DFT results

Compound  Space group  Case  Functional  Remark  Result
Al  Fm-3m  free-standing 2.35 nm diameter [100] nanowire, 109 atoms per repeat  PBEsol on rescaled r2SCAN geometries  -  density of states at the Fermi level 0.458 states/(eV atom)
CuAl2  I4/mcm  randomly placed Cu vacancies, 11.9 per 100 lattice sites, or 36% of the Cu sites  DFT-PBEsol  a cell changed shape, which a film might not allow  density of states at the Fermi level 0.40 states/(eV atom)
hexagonal Os  P63/mmc, #194  freestanding NW (wire axis ∥ [2-1-10], D = 0.44 nm), 3 atoms per repeat  DFT (r2SCAN)  magnetic here, unlike the bulk, perhaps spuriously; another spin state competes  density of states at the Fermi level 0.712 states/(eV atom)
TiSi  Pnma  free-standing 0.18 nm thick (010) film, 1 atomic layer  PBEsol on rescaled r2SCAN geometries  partly reconstructed from the ideal cut; functionals differ widely on its moments  smeared DOS at EF (Fermi level inside the gap) 0.0401 states/(eV atom)
cubic TiN  Fm-3m, #225  random distribution of C on the N sublattice, 2.9 per 100 lattice sites, or 6% of the N sites  LDA on PBEsol geometries  -  density of states at the Fermi level 0.38 states/(eV atom)
cubic Cu  Fm-3m, #225  randomly located boron interstitial defects (B_i), 2.9 per 100 lattice sites  LDA on PBEsol geometries  -  density of states at the Fermi level 0.30 states/(eV atom)
Rh  Fm-3m  free-standing 0.83 nm diameter [100] nanowire, 15 atoms per repeat  PBEsol on rescaled r2SCAN geometries  functionals differ widely on its moments  density of states at the Fermi level 2.50 states/(eV atom)
CoSi  P213  randomly placed interstitial H atoms, 6.2 per 100 lattice sites  DFT-PBEsol  -  density of states at the Fermi level 0.26 states/(eV atom)
amorphous RuSi (a-RuSi)  -  melt-quenched  LDA on PBEsol geometries  a learned potential made the glass  N(EF) 0.44 states/(eV atom); energy above the Pm-3m crystal 0.271 eV/atom
cubic Al3Sc  Pm-3m, #221  random distribution of scandium vacancies, 2.9 per 100 lattice sites, or 12% of the Sc sites  r2SCAN on PBEsol geometries  -  density of states at the Fermi level 0.31 states/(eV atom)
cubic IrAl  Pm-3m, #221  self-supporting film (orientation (111), thickness 1.82 nm), 21 atomic layers, both faces Al-terminated  PBEsol on rescaled r2SCAN geometries  -  density of states at the Fermi level 0.213 states/(eV atom)
cubic Ir  Fm-3m, #225  freestanding NW (wire axis ∥ [111], D = 0.92 nm), 31 atoms per repeat  RPBE on rescaled r2SCAN geometries  a lower magnetic state may have been missed; functionals differ widely on its moments  density of states at the Fermi level 1.58 states/(eV atom)